First-principles data

L12 PtNi3 in Pm-3m, Ga substituting for Pt, 1 in 8
functional: PBEsol+DMFT
long-time d-shell moment in the paramagnet (maximum over sites): 0.312 μ_B
maximum instantaneous local moment of a d shell: 1.056 μ_B